We ran MACE-MPA-0 (machine-learned potential) on IrPtGe$_2$Si$_2$ (space group No. 166) (remark: without LO-TO splitting) and found that its highest phonon wavenumber at q = 0 (without LO–TO splitting) is 286 cm⁻¹.